DFT results

When GeH₄ precursor or reactant on an unpassivated β-Si₃N₄(0001) surface (coverage 0.67 per nm², reacted: split into GeH3 (on N and Si) and H (on Si), 1 Ge-H bond opened) is calculated with rev-vdW-DF2//r2SCAN+rVV10 (remark: not checked against measurements; the surface is metastable, as it has a lower form; other products may be lower), the reactive adsorption energy from the gas (negative if exothermic) is -3.20 eV.

We ran r2SCAN+rVV10 on WCl5 adsorbed on fluorinated β-Ga2O3(010), with 2.9 terminal F and 8.7 bridging F per nm² (coverage 0.73 per nm², reacted: split into WCl4 (on F and Ga) and Cl (on Ga), 1 W-Cl bond opened) (remark: not checked against measurements; the surface is metastable, as it has a lower form; other products may be lower) and found that its reactive adsorption energy from the gas (negative if exothermic) is -2.58 eV.

We ran ωB97M-V//r2SCAN+rVV10 on Sn(NMe2)4 adsorbed on bare rutile TiO2(110) (coverage 0.87 per nm², reacted: split into SnC6H18N3 (on O and Ti) and C2H6N (on Ti), 1 Sn-N bond opened) (remark: not checked against measurements; depends on the slab's thickness; other products may be lower) and found that its reactive adsorption energy from the gas (negative if exothermic) is -3.39 eV.

When dicobalt hexacarbonyl tert-butylacetylene adsorbed on bare Al(111) (coverage 0.91 per nm², reacted: 2 of its O on 2 Al, 2 of its Co on 1 Al, 2 of its C on 1 Al, rearranged, and in the adsorbate 1 C-C bond formed, and in the surface 6 Al-Al bonds opened) is calculated with vdW-DF2 (remark: the same calculation in r2SCAN+rVV10 missed its lab check; other products may be lower), the reactive adsorption energy from the gas (negative if exothermic) is -1.51 eV.

We ran ωB97M-V//r2SCAN+rVV10 on acetone adsorbed on Si(111), with one H on each top Si atom (coverage 0.87 per nm², reacted: C3H7O (with H from the surface, on Si)) (remark: not checked against measurements; other products may be lower) and found that its reactive adsorption energy from the gas (negative if exothermic) is -1.72 eV.

When NF₃/GaN(0001) with OH and H₂O on the top-layer Ga atoms in a 3:1 ratio (coverage 0.95 per nm², reacted: split into NOF (with O from the surface, unbound) and 2 × F (on Ga), 2 F-N bonds opened) is calculated with HSE06-D3//r2SCAN+rVV10 (remark: not checked against measurements; the slab has an unscreened polarization field; the surface is metastable, as it has a lower form; other products may be lower), the reactive adsorption energy from the gas (negative if exothermic) is -3.77 eV.

When atomic N adsorbed on α-quartz SiO2(0001) with 9.7 F per nm² (coverage 0.70 per nm², reacted: NO (with O from the surface, on Si)) is calculated with HSE06-D3//r2SCAN+rVV10 (remark: not checked against measurements; other products may be lower), the reactive adsorption energy from the gas (negative if exothermic) is -0.64 eV.

We ran ωB97M-V//r2SCAN+rVV10 on CF₂ on hydroxyl-covered α-Al₂O₃ (11̄02) with μ1-OH and bridging OH densities of 4.1 and 4.1 nm⁻², respectively (coverage 0.82 per nm², reacted: split into CF (on Al and O) and F (on Al), 1 C-F bond opened) (remark: not checked against measurements; other products may be lower) and found that its reactive adsorption energy from the gas (negative if exothermic) is -3.76 eV.